Calculated properties

compound & space group & system & method & remark & result \\
\hline
polar Pca2₁ HfO$_2$ containing Y on 6.25% of cation sites together with compensating O-site vacancies on 1.56% of O sites & - & (001) film at -1% biaxial strain, one quasi-random Hf30Y2O63 cell, uniform polarization reversal through the tetragonal structure & DFT (LDA) & not checked against measurements & switching barrier 59.9 meV per formula unit; energy of the reversed state relative to the start, with the dopants left in place 17.6 meV per formula unit; spontaneous polarization (half the charge switched along c) 53.9 μC/cm² \\
cubic Au & Fm$\bar{3}$m & Mg_Au at the (111) CTB & r2SCAN (VASP) & this method missed its lab check & change in the fault energy per 1% of sites (estimated for a dilute random solution) -0.5 mJ/m² \\
OH-terminated amorphous SiO$_2$ (4.1 OH nm⁻²) & - & reaction O-H* + O-Ga(NMe2)2* → (O)2Ga(NMe2)* + HNMe2 (later ligand exchange; following O-H* + Ga(NMe2)3 → O-Ga(NMe2)2* + HNMe2; the grafted Ga is bonded to one O and one OH of the surface), 1.45 nm² cell & HSE06-D3(BJ)//r2SCAN+rVV10 with a ωB97M-V cluster correction & not checked against measurements; one patch of a glass that a learned potential made; the starting surface has a lower form & reaction energy (to the separated products) 2.29 eV; reaction energy (to the adsorbed products, before desorption) -0.09 eV; desorption energy of the gaseous product 2.38 eV \\
Co(tmeda)Cl2 adsorbed on Si-terminated CoSi2(111) precovered with 8.1 Cl per nm² & - & 1.49 nm² cell, tmeda: tetramethylethylenediamine & optB88-vdW//rev-vdW-DF2 & the same calculation in rev-vdW-DF2 missed its lab check on clean surfaces; the surface itself rearranges & adsorption energy (negative if bound) -1.14 eV \\